crystal & case & theory & remark & result \\
\hline
C_i at the fcc Cu asymmetric Σ75 (3 4̄ 0)/(2 1̄1 10) GB (52.2° misorientation) & MLIP stability rank 1/70 (rank 1 most stable), solute coverage 1.04 atoms/nm² & LAK + Landauer transport & the same calculation in r2SCAN missed its lab check on pure metals' clean boundaries & change in specific resistance relative to the clean grain boundary 0.065 fΩ m²; specific resistance (resistance × area) 0.267 fΩ m²; mean probability of electron backscattering at the interface 23.7 %; Landauer–Büttiker conductance per unit area 0.8896 ×10¹⁵ S/m² \\
Co at the (112̄2)[11̄00] symmetric tilt grain boundary in hcp Ru & substitutional (Ru replaced), solute loading 1.06 atoms per nm² & PBEsol + Landauer transport & the same calculation in r2SCAN missed its lab check on pure metals' clean boundaries; what a magnetic solute adds depends strongly on the functional; the functionals differ on the solute's moment; may not be converged; its magnetic state is unsure & change in specific resistance relative to the clean grain boundary 0.015 fΩ m²; specific resistance (resistance × area) 0.409 fΩ m²; mean probability of electron backscattering at the interface 40.6 %; Landauer–Büttiker conductance per unit area 0.9933 ×10¹⁵ S/m² \\
Al at the Σ3 (112) coherent twin (symmetric tilt about [11̄0]) in bcc Mo & substitutional (Mo replaced), solute loading 1.37 atoms per nm² & r²SCAN + Landauer transport & this method missed its lab check on pure metals' clean boundaries; the solute hardly binds there; the solute's site lies off the boundary plane; may not be converged & change in specific resistance relative to the clean grain boundary 0.086 fΩ m²; specific resistance (resistance × area) 0.747 fΩ m²; mean probability of electron backscattering at the interface 47.2 %; Landauer–Büttiker conductance per unit area 0.6327 ×10¹⁵ S/m² \\
N at the Σ75 (3 4̄ 0)/(2 1̄1 10) 52.2° asymmetric GB in CsCl-type NiAl & lowest-energy configuration found, 3.25 solute atoms/nm² & r²SCAN + Landauer transport & this method missed its lab check on pure metals' clean boundaries; includes any change in the boundary's own structure; may depend on the cell's size; may not be converged & change in specific resistance relative to the clean grain boundary 0.281 fΩ m² \\
Σ3 (112)[11̄0] symmetric tilt grain boundary of CsCl-structured RuAl with substitutional S on Al sites & solute coverage of 2.29 nm⁻² & LAK + Landauer transport & the same calculation in r2SCAN missed its lab check on pure metals' clean boundaries; may not be converged & change in specific resistance relative to the clean grain boundary 0.154 fΩ m²; specific resistance (resistance × area) 0.850 fΩ m²; mean probability of electron backscattering at the interface 53.7 %; Landauer–Büttiker conductance per unit area 0.6317 ×10¹⁵ S/m² \\